tetragonal FeMnSr<sub>2</sub>O<sub>6</sub> (P4/mmm) | r2SCAN+rVV10 | near-Fermi-level density of states (DOS, window half-width ≈ 0.2 eV): 0.090 states/eV per atom | spin polarisation near the Fermi level: 64.44 % | largest on-site spin moment: 3.283 Bohr magnetons
trigonal Al<sub>3</sub>CuPt (P3m1), biaxial ε<sub>∥</sub> = +1%, (0001) plane | AM05 | near-Fermi-level density of states (DOS, window half-width ≈ 0.2 eV): 0.191 states/eV per atom | strain energy E<sub>s</sub>: 2.653 meV/atom | avg. in-plane stress (+ = tension): 2.779 GPa
cubic WBa<sub>3</sub>S<sub>6</sub> (Fm-3m) | HSE06 hybrid DFT | computed direct band gap: 0.747 eV
monoclinic GeSi<sub>2</sub>N<sub>4</sub> (Pm), biaxial ε<sub>∥</sub> = +1.5%, (001) plane | DFT (PBEsol) | electron effective mass: 0.40 mₑ
TiHfFe4 (F-43m) | PET-OMat-S (machine-learned potential) | bulk elastic modulus: 119 GPa
rock-salt TiC | optB86b-vdW | enthalpy of formation: -0.95 eV per atom; vs experiment: formation enthalpy -184.5 kJ/mol (298 K)
trigonal HfZr<sub>5</sub>CN<sub>5</sub> (P3m1) | PET-OMAD-S (machine-learned potential) | cell volume per atom: 11.9 Å3/atom
trigonal Mo<sub>3</sub>WN<sub>4</sub> (P-3m1), uniaxially strained by -0.75% along [0001] | revPBE | near-Fermi-level density of states (DOS, window half-width ≈ 0.2 eV): 0.368 states/eV per atom
Al2SeS (P-6m2) | PBE+D3(BJ) (remark: without LO-TO splitting) | ω<sub>max</sub>(Γ): 484 cm-1
tetragonal NiMgTe<sub>2</sub> (P-4m2) | DFT (PBEsol) | density of states at the Fermi energy: 0.742 states/eV per atom | average electron speed at the Fermi level: 4.132 10⁵ m/s
In4Te2SeS (P3m1), -1.5% biaxial strain in the (0001) plane | PBE+D3(BJ) | strain energy E<sub>s</sub>: 3.502 meV/atom | avg. in-plane stress (+ = tension): -1.067 GPa
YZnPb (Imma) | DFT (PBE) | computed band gap: 0.00 eV
monoclinic TiSiC<sub>2</sub> (Cm), biaxial ε<sub>∥</sub> = -0.8%, (001) plane | PET-OMat-S (machine-learned potential) | cell volume per atom: 11.8 Å3/atom
orthorhombic GeSiCSn (Pmn2<sub>1</sub>), uniaxially strained by +1.5% along [100] | SevenNet-l3i5 (machine-learned potential) | cell volume per atom: 17.4 Å3/atom
monoclinic Mo<sub>3</sub>NbN<sub>4</sub> (C2/m) | DFT (PBE) | shortest Mo–neighbor distance in the first coordination shell: 2.168 Å | maximum first-shell Mo–neighbour separation r<sub>max</sub>: 2.227 Å
orthorhombic Ni<sub>6</sub>Pd (Immm) | MEAM (force field) | cell volume per atom: 11.6 Å3/atom
orthorhombic GaLuPAs (Pmm2), biaxial ε<sub>∥</sub> = +1.6%, (010) plane | PET-OMat-S (machine-learned potential) | lowest Γ-point phonon frequency excluding acoustic modes (imaginary reported as negative): 60.06 cm-1
TiZrSnS<sub>6</sub>, two-dimensional structure | HSE06 hybrid DFT | computed band gap: 1.30 eV
trigonal ScInO<sub>3</sub> (P3m1), biaxial ε<sub>∥</sub> = +1.2%, (11-20) plane | HSE06 hybrid DFT | computed direct band gap: 3.559 eV
In2GaAlSb4 (#42), biaxially strained by +0.75% in the (001) plane | DFT (PBE) | cell volume per atom: 33.4 Å3/atom
14H-SiC (P3m1) | GFN1-xTB (tight binding) | electron effective mass: 0.63 mₑ; vs experiment: SiC (alpha, wurtzite, P63mc): electron mass 0.6 m_e (300 K)
tetragonal AsF<sub>5</sub> (I4/m) | GW (G₀W₀@PBE) | computed direct band gap: 7.870 eV
monoclinic Nb<sub>2</sub>LiKO<sub>6</sub> (C2), biaxial ε<sub>∥</sub> = +0.8%, (001) plane | HSE06@PBE | computed direct band gap: 5.625 eV
trigonal Ti<sub>2</sub>SSe<sub>3</sub> (P3m1) | PBE+D3(BJ) | near-Fermi-level density of states (DOS, window half-width ≈ 0.4 eV): 0.397 states/eV per atom
orthorhombic Ca<sub>2</sub>BaSb<sub>2</sub> (Cmc2<sub>1</sub>), in the unit cell of BaCa<sub>2</sub>As<sub>2</sub> | DFT (PBE) | computed band gap: 0.31 eV
rhombohedral GeSi<sub>4</sub>C<sub>5</sub> (R3m), pressurized to 10 GPa | SevenNet-l3i5 (machine-learned potential) (remark: doubtful: it relaxed to a cell whose proportions differ from the given one's by over 8%) | cell volume per atom: 10.8 Å3/atom
orthorhombic Ti<sub>2</sub>SrPbO<sub>6</sub> (Amm2) | mBJ | electron effective mass: 0.92 mₑ
trigonal ZnMgO<sub>2</sub> (P3m1) | PBEsol+D3 | total energy with respect to the P-3m1-ordered phase: -2.349 meV/atom
trigonal Ga<sub>2</sub>AlIn<sub>3</sub>P<sub>6</sub> (P31m) | DFT (PBEsol) | hole effective mass (harmonic mean over directions): 0.238 mₑ | Hill-averaged shear modulus G<sub>H</sub>: 38.46 GPa | VRH Young's modulus: 98.33 GPa | elastic tensor component C<sub>11</sub>: 127.4 GPa | elastic tensor component C<sub>12</sub>: 50.49 GPa
BiSbSTe<sub>2</sub>, two-dimensional structure, biaxial in-plane strain ε = +1.5% | MACE-MPA-0+D3(BJ) (machine-learned potential) (remark: without LO-TO splitting) | ω<sub>max</sub>(Γ): 263 cm-1
trigonal Zn<sub>2</sub>MgN<sub>2</sub> (P-3m1) | HSE06+D3(BJ) | computed direct band gap: 1.289 eV
ZnAl2P2I2 (R3m) | MACE-MPA-0 (machine-learned potential) (remark: doubtful: it includes the strain energy of another functional's geometry) | enthalpy of formation: -0.25 eV per atom